crystal	space group	theory	calculated smallest direct gap [eV]
Al₂InN₇Sc₄	R3m	PBEsol0	3.503